First-principles data

| Formula | Case | Method | Remark | Energy of the segregated solute minus that of the solute on a substitutional site in bulk Mo [eV] |
|---|---|---|---|---|
| Ag at the Σ13 (510)[001] STGB in bcc Mo | substituting on the most open Mo site, one solute atom per 0.76 nm² | r2SCAN meta-GGA | this method missed its lab check | -1.19 |